{"formula": "substitutional F on the O site in amorphous In-Zn-O (In:Zn = 2:1)", "case": "on O site, pre-defect bond distances to Zn/In/In = 1.90/2.05/2.08 Å", "xc": "HSE06 hybrid DFT", "remark": "a learned potential made the glass; not checked against measurements; one site in one model", "reaction energy of filling the O vacancy (negative if favourable) (from ½F2, charge 0 when empty and +1 when filled, Fermi level at the conduction band minimum) [eV]": -4.13, "reaction energy of filling the O vacancy (negative if favourable) (from ½F2, charge +2 when empty and +1 when filled, Fermi level at the conduction band minimum) [eV]": -3.55}